First-principles data

At the r2SCAN level, the (101̄0) surface of Ru₃Be (space group #194) shows a workfunction of 4.88 eV.
According to r2SCAN, the (0001) surface of Ca₂Y₃Ge₃ (space group #193) has a workfunction of 2.54 eV.
At the r2SCAN level, the (100) surface of TmHfN2 (space group Fd-3m) shows a workfunction of 1.69 eV.
At the r2SCAN level, the (210) surface of TiP₂ (space group #62) shows a workfunction of 4.45 eV.
At the r2SCAN+rVV10 level, the (103) surface of Ru₂ZnSn (space group #123) shows a workfunction of 4.66 eV.
According to r2SCAN, the (112) surface of V₂W (space group #67) has a workfunction of 4.58 eV.
According to r2SCAN, the (150) surface of WAlB MAB phase has a workfunction of 4.56 eV.
According to r2SCAN, the (202̄1) surface of NiAs-type TiAs has a workfunction of 3.87 eV.
According to r2SCAN, the (101̄0) surface of Y₆Pt₇Zn (space group #148) has a workfunction of 3.26 eV.
At the r2SCAN level, the (011̄2) surface of Co₅Si (space group #164) shows a workfunction of 4.86 eV.
At the r2SCAN level, the (0001) surface of Hf₉Ta₇N₂₄ (space group #148) shows a workfunction of 5.60 eV.
According to r2SCAN, the (312̄) surface of FeSi (space group #12) has a workfunction of 4.70 eV.
According to r2SCAN, the (110) surface of WRe₃Fe₄P₄ (space group #26) (spin-unpolarized) has a workfunction of 4.48 eV.
At the r2SCAN level, the (201) surface of Pd4Sb (space group P-1) shows a workfunction of 4.78 eV.
At the r2SCAN level, the (511) surface of Mg₉Be (space group #59) shows a workfunction of 3.79 eV.
At the PBEsol level, the (010) surface of Sc7Pd39BeSn8Si (space group Imm2) shows a workfunction of 4.65 eV.
According to r2SCAN+D4, the (0001) surface of Au₄Bi₂Sb₃ (space group #194) has a workfunction of 3.94 eV.
According to r2SCAN, the (201) surface of ZrRuB (space group #51) has a workfunction of 4.11 eV.
At the r2SCAN level, the (202̄1) surface of YCu₂Al₃ (space group #191) shows a workfunction of 4.06 eV.
According to r2SCAN, the (110) surface of CsCl-type RuSi (space group #221) has a workfunction of 4.97 eV.
According to r2SCAN, the (0001) surface of Ti₂PSe₂ (space group #194) has a workfunction of 5.35 eV.
According to r2SCAN, the (010) surface of ZnB6N6 (space group Pmm2) has a workfunction of 3.75 eV.
At the r2SCAN level, the (101) surface of Ti3BO (space group Pnma) shows a workfunction of 3.44 eV.
At the r2SCAN level, the (10-2) surface of ScHf9N12 (space group C2/m) shows a workfunction of 2.52 eV.